Computed values

Q: What does SevenNet-0 (machine-learned potential) give for Ag2ZnSiS2Te2 [Fmm2, No. 42]?
A: The formation energy per atom is -0.3 eV/atom.